{"compound": "FeIr5In4", "space_group": "P4/mmm", "system": "(101) surface, 11.9 Å film", "method": "MACE-MPA-0 (machine-learned potential)", "surface energy [J/m2]": 1.66}
{"compound": "orthorhombic CuO2Sr (1 0 0) surface", "system": "3.6 Å thick", "method": "hybrid DFT (HSE06)", "density of states within about 0.2 eV of the Fermi level [states/eV per atom]": 0.234}